{"formula": "scheelite-type ScVO4", "sg": "I41/a", "xc": "PBEsol", "formation energy per atom [eV atom⁻¹]": -3.0}
{"formula": "xenotime YPO4", "sg": "I41/amd", "measured": "refractive index = 1.72", "xc": "G0W0+BSE", "ground-state direct-exciton binding energy [eV]": 1.011, "first bright exciton energy E_X [eV]": 8.053, "RI at 589 nm (incl. excitons)": 1.779}
{"formula": "In4As3Sb", "sg": "R3m, #160", "xc": "SCAN", "remark": "doubtful: it includes the strain energy of another functional's geometry", "formation energy per atom [eV atom⁻¹]": -0.3}
{"formula": "W2N (tungsten nitride)", "sg": "Pnnm, #58", "xc": "HISS+SOC", "density of states within about 0.2 eV of the Fermi energy [states/eV per atom]": 0.411}
{"formula": "intermetallic NbPd2Al3", "sg": "P4/mmm, #123", "xc": "TM", "calculated band gap E_g [eV]": 0.0}
{"formula": "CaPbN2 (calcium lead nitride)", "sg": "I-42d, #122", "xc": "r²SCAN", "remark": "without LO-TO splitting", "highest-frequency Γ mode without LO–TO splitting [cm⁻¹]": 547}
{"formula": "intermetallic Ni2In3", "sg": "P-3m1, #164", "case": "+0.8% [11-20] uniaxial strain", "xc": "PBEsol", "remark": "without LO-TO splitting", "highest-frequency Γ mode without LO–TO splitting [cm⁻¹]": 213}
{"formula": "Sn3SiGe4", "sg": "Cm", "case": "+3% uniaxial strain along [001], other dimensions held", "xc": "PET-OMat-S (machine-learned potential)", "E_strain [meV atom⁻¹]": 6.273, "tension-positive uniaxial stress [GPa]": 2.366}